Simulation summary

[r2SCAN] Ba3Pd3Zn8 (Immm): ε2 at 3 eV excluding the intraband (Drude) term = 8.8, ε2 at 5 eV excluding the intraband (Drude) term = 3.7
[r2SCAN+U] Mg2MnO2(BO3) (Pbam): bulk modulus = 166 GPa